GGA-PBE predicts that TiNb3Al2C2 (P-3m1, trigonal) ((0001) biaxial strain, ε = -2%) has an ε_⊥ (normal to the (0001) plane) of 1.404 %.
GGA-PBEsol gives BaSrTi2O6 (R3m) (+0.75% biaxial strain in the (0001) plane) an ε_⊥ (normal to the (0001) plane) of -0.309 %.
GGA-PBEsol predicts that Ta2Nb2WC5 (R-3m, rhombohedral) ((0001) biaxial strain, ε = -1%) has an ε_⊥ (normal to the (0001) plane) of 0.837 %.
GGA-PBEsol predicts that molybdenum phosphide (MoP) (P63/mmc, hexagonal) ((0001) biaxial strain, ε = +2%) has an ε_⊥ (normal to the (0001) plane) of -1.310 %.
r²SCAN gives Al2NP (P3m1, trigonal) ((0001) biaxial strain, ε = +2%) an ε_⊥ (normal to the (0001) plane) of -0.968 %.
r²SCAN predicts that AlSc4N5 (R-3m) (-1% biaxial strain in the (0001) plane) has an ε_⊥ (normal to the (0001) plane) of 0.387 %.
GGA-PBEsol predicts that Ga2NAs (P3m1) (+1.2% biaxial strain in the (0001) plane) has an ε_⊥ (normal to the (0001) plane) of -0.580 %.
GGA-PBE predicts that PbSb2O6-type SrSb2O6 (P-31m) (+1.5% biaxial strain in the (0001) plane) has an ε_⊥ (normal to the (0001) plane) of -1.368 %.